{"compound": "beta-trisilicon tetranitride", "system": "P_Si–O_i center, charge -1", "method": "r2SCAN", "net atomic charge from Bader analysis for one N atom 5.6 Å from the center of the defect [e]": -2.32}